First-principles data

At the PBE0-D3(BJ)//ωB97X-D3(BJ) level, the gas-phase dissociative ionization e⁻ + Cu(hfac)2 → Cu(hfac) + hfac⁺ (rearranged) + 2 e⁻ (hfac: hexafluoroacetylacetonato) (remark: not checked against measurements) shows a thermodynamic threshold (T = 0 K) of 13.37 eV.
According to B2GP-PLYP-D3(BJ)//ωB97X-D3(BJ), the gas-phase ion-pair formation e⁻ + SeH(NEt2) → Se(NEt2)⁺ + H⁻ + e⁻ (remark: not checked against measurements) has a thermodynamic threshold (T = 0 K) of 9.50 eV.
At the B2GP-PLYP-D3(BJ)//ωB97X-D3(BJ) level, the gas-phase dissociative ionization e⁻ + ScCp2(SH) → ScCp(SH) + Cp⁺ + 2 e⁻ (remark: not checked against measurements) shows a thermodynamic threshold (T = 0 K) of 12.84 eV.
At the CCSD(T)//ωB97X-D3(BJ) level, the gas-phase dissociative electron attachment e⁻ + AcOnBu → CH3CH2CH2CH2OCO + CH3⁻ (parent molecule: butyl acetate) (remark: not checked against measurements) shows a thermodynamic threshold (T = 0 K) of 3.94 eV.